Computed values

Formula & System & Method & Remark & φBn at the interface where P points from the electrode into the film [eV] & Electron barrier height for polarization directed toward the interface [eV] & Hole barrier height for polarization directed away from the interface [eV] & φBp at the interface where P points from the film into the electrode [eV] \\
\hline
a shorted capacitor of wurtzite GaN (0001) between W(110) electrodes & 8 cation planes thick, bcc W strained to fit the film, single domain & r2SCAN+rVV10 & the same calculation in HSE06 missed its lab check; an interface reacted; a band edge is near the Fermi level in r2SCAN+rVV10, so carriers may spill into the film; in GaN, electron barriers came out too high and hole barriers too low & 0.28 & 1.35 & 2.02 & 0.95 \\
MFM capacitor at 0 V (ferroelectric: tetragonal P4mm KNbO3 (001), both electrodes: Ag (001)) & 17 cation planes thick, ending in KO, fcc Ag strained to fit the film, abrupt single-domain model & LDA on r2SCAN+rVV10 geometries & the same calculation in HSE06 missed its lab check; sensitive to the k-mesh; carriers spilled into the film in r2SCAN+rVV10, so barriers and fields reflect a pinned band edge, not the interface & 1.57 & 0.93 & -0.06 & 0.59 \\
a shorted capacitor of polar (Pca21) Hf0.5Zr0.5O2 (001) between Mo(110) electrodes & 8 cation planes thick, ordered alloy, bcc Mo strained to fit the film, abrupt single-domain model, polarization counted from cubic fluorite, with Ti in place of all the outermost cations at its top interface, polarized away from the top interface & PBEsol with a finer k-mesh on r2SCAN+rVV10 geometries & the same calculation in HSE06 missed its lab check & 1.09 & 1.29 & 2.96 & 2.75 \\
polar o-phase (Pca21) HfO2 (001) layer between two grounded Si-terminated CoSi2 (001) contacts & 8 cation planes thick, fluorite-type CoSi2 strained to fit the film, abrupt single-domain model, polarization counted from cubic fluorite & PBEsol in Quantum ESPRESSO on r2SCAN+rVV10 geometries & the same calculation in HSE06 missed its lab check; the electrode is strained by up to 5.6% & 1.64 & 1.55 & 2.75 & 2.84 \\
MFM capacitor at 0 V (ferroelectric: tetragonal P4mm BaTiO3 (001), both electrodes: Ag (001)) & 16 cation planes thick, ending in TiO2 below and BaO above, fcc Ag strained to fit the film, abrupt single-domain model, polarized toward the top interface & TASK on r2SCAN+rVV10 geometries & the same calculation in HSE06 missed its lab check; carriers spilled into the film in r2SCAN+rVV10, so barriers and fields reflect a pinned band edge, not the interface & -0.06 & -0.08 & 2.68 & 2.70 \\
a shorted capacitor of polar (Pca21) HfO2 (001) between Ag(111) electrodes & 8 cation planes thick, fcc Ag strained to fit the film, abrupt single-domain model, polarization counted from cubic fluorite & PBEsol with a finer k-mesh on r2SCAN+rVV10 geometries & the same calculation in HSE06 missed its lab check & 2.40 & 2.01 & 1.97 & 2.36 \\
a shorted capacitor of polar (Pca21) Hf0.5Zr0.5O2 (001) between W(110) electrodes & 8 cation planes thick, ordered alloy, bcc W strained to fit the film, abrupt single-domain model, polarization counted from cubic fluorite, with Y in place of all the outermost cations and 1/2 O removed for each outermost cation at its top interface, polarized away from the top interface & PBEsol with a finer k-mesh on r2SCAN+rVV10 geometries & the same calculation in HSE06 missed its lab check & 2.28 & 1.67 & 1.77 & 2.38 \\
short-circuited ZrB2(0001)/ZrO2(001)/ZrB2(0001) capacitor with a polar Pca2_1 film and B-terminated electrodes & 8 cation planes thick, AlB2-type ZrB2 strained to fit the film, abrupt single-domain model, polarization counted from cubic fluorite & TASK on r2SCAN+rVV10 geometries & the same calculation in HSE06 missed its lab check & 2.03 & 2.22 & 3.13 & 2.95 \\
VN/AlN/VN stack in short circuit ((0001)-oriented wurtzite film, V-terminated (111) electrodes) & 8 cation planes thick, rock-salt VN strained to fit the film, abrupt single-domain model & PBEsol on r2SCAN+rVV10 geometries & the same calculation in HSE06 missed its lab check; the electrode is strained by up to 5.6%; an electrode reconstructed & 1.29 & 2.51 & 2.98 & 1.76 \\
short-circuited MIM structure (insulator: wurtzite AlN(0001), electrodes: RhAl(110)) & 8 cation planes thick, CsCl-type RhAl strained to fit the film, abrupt single-domain model & LDA on r2SCAN+rVV10 geometries & the same calculation in HSE06 missed its lab check; the electrode is strained by up to 6.4%; sensitive to the k-mesh & 2.72 & 2.53 & 1.59 & 1.79 \\
short-circuited ZrB2(0001)/Al0.67Sc0.33N(0001)/ZrB2(0001) capacitor with a wurtzite film and Zr-terminated electrodes & 8 cation planes thick, ordered alloy with zigzag chains of the rarer cation, AlB2-type ZrB2 strained to fit the film, abrupt single-domain model & PBEsol in Quantum ESPRESSO on r2SCAN+rVV10 geometries & the same calculation in HSE06 missed its lab check; carriers spilled into the film in r2SCAN+rVV10, so barriers and fields reflect a pinned band edge, not the interface & -0.37 & 0.97 & 3.32 & 1.98 \\
short-circuited MIM structure (insulator: wurtzite AlN(0001), electrodes: IrAl(110)) & 8 cation planes thick, CsCl-type IrAl strained to fit the film, abrupt single-domain model & TASK on r2SCAN+rVV10 geometries & the same calculation in HSE06 missed its lab check; the electrode is strained by up to 5.8%; sensitive to the k-mesh & 3.92 & 3.96 & 2.10 & 2.05 \\
Al(111)/wz-GaN(0001)/Al(111) heterostructure under short-circuit conditions & 8 cation planes thick, fcc Al strained to fit the film, single domain & RPBE on r2SCAN+rVV10 geometries & the same calculation in HSE06 missed its lab check; an electrode reconstructed; an interface reacted; sensitive to the k-mesh; in GaN, electron barriers came out too high and hole barriers too low & 0.46 & 0.62 & 1.56 & 1.40 \\
a shorted capacitor of tetragonal (P4mm) PbTiO3 (001) between Pt(001) electrodes & 17 cation planes thick, ending in TiO2, fcc Pt strained to fit the film, abrupt single-domain model, with Zr in place of all the outermost cations at its top interface, polarized away from the top interface & HSE06 band edges on the r2SCAN+rVV10 line-up & this method missed its lab check & 0.98 & 1.01 & 1.96 & 1.93 \\
a shorted capacitor of polar (Pca21) Hf0.5Zr0.5O2 (001) between SrO-ended SrVO3(001) electrodes & 8 cation planes thick, ordered alloy, cubic perovskite SrVO3 strained to fit the film, abrupt single-domain model, polarization counted from cubic fluorite & HSE06 band edges on the r2SCAN+rVV10 line-up & this method missed its lab check; the electrode is strained by up to 6.8%; sensitive to spin & 2.10 & 2.45 & 3.67 & 3.32 \\
zero-bias MIM junction of FE Hf0.5Zr0.5O2(111) (Pca2_1) with Ru(0001) on both sides & 6 cation planes thick, ordered alloy, hcp Ru strained to fit the film, abrupt single-domain model, polarization counted from cubic fluorite, with 1/2 O added for each outermost cation at its top interface, polarized away from the top interface & r2SCAN+rVV10 & the same calculation in HSE06 missed its lab check & 2.33 & 2.06 & 2.25 & 2.51 \\